DFT results

1. trigonal magnesium cadmium zinc telluride (Mg2CdZn3Te6) in P3m1, No. 156, under biaxial strain of +2.4% in the (0001) plane: r²SCAN+D4 (remark: without LO-TO splitting) highest phonon wavenumber at q = 0 (without LO–TO splitting) 283 1/cm
2. stibnite diantimony trisulfide in Pnma, No. 62, uniaxially strained by +2% along [001]: DFT (LDA) (remark: without LO-TO splitting) highest phonon wavenumber at q = 0 (without LO–TO splitting) 324 1/cm
3. monoclinic calcium aluminum arsenide (Ca3Al2As4) in C2/c, No. 15, under biaxial strain of +1.2% in the (010) plane: DFT-PBEsol (remark: without LO-TO splitting) highest phonon wavenumber at q = 0 (without LO–TO splitting) 358 1/cm
4. tetragonal magnesium gold sulfide (MgAu2S4) in I41/a, No. 88: DFT-PBEsol (remark: without LO-TO splitting) highest phonon wavenumber at q = 0 (without LO–TO splitting) 374 1/cm